DFT results

Task: estimate the PBE+D3(BJ) result for an antimony substitutional on tin (Sb_{Sn}) in HfSnS4 (P3m1) (11.1% Sb substitution).
Answer: lattice constant a 3.637 Å, lattice constant c 11.67 Å, mean distance from the doped site to its 6 nearest neighbours 2.613 Å and change in volume per atom 0.101 %

Task: estimate the GGA-PBEsol result for a nitrogen substitutional on oxygen (N_{O}) (site 2 of 4) in monoclinic RbTaO3 (8.33% N substitution).
Answer: lattice constant a 9.655 Å, lattice constant b 8.535 Å, lattice constant c 8.141 Å, mean distance from the doped site to its 2 nearest neighbours 2.019 Å and change in volume per atom 0.966 %

Q: What does PBE+D3(BJ) give for As substituting for Te in Hf3Se4Te2 (P-3m1) (1 in 8)?
A: The lattice constant a is 3.745 Å, the lattice constant c is 18.79 Å, the mean distance from the doped site to its 3 nearest neighbours is 2.624 Å and the change in volume per atom is -0.865 %.

Q: What does r2SCAN meta-GGA give for Br substituting for Te (10-fold site) in In4PbTe3 (I4/mcm) (8.33% Br)?
A: The lattice constant a is 8.831 Å, the lattice constant c is 12.89 Å, the mean distance from the doped site to its 10 nearest neighbours is 3.548 Å and the change in volume per atom is 0.084 %.